DFT results

At the PBE0-D3(BJ) on r2SCAN+rVV10 geometries level, one Cl2 molecule in a-SiO2 after densification (at the migration bottleneck of one glass model, inside a ring with 9 Si and 9 O members, centred 1.83 Å from the nearest atom before gas insertion, tightest contact 2.48 Å from guest Cl to host O) (remark: not checked against measurements; the glass is a bond-switching model; for the intact gas, which may also react with the glass) shows a permeation activation energy E_P (maximum along the most favorable pathway through the glass, measured from the free gas) of 3.93 eV and a migration barrier from the lowest-energy site to the highest saddle point on the most favorable path through the glass of 2.95 eV.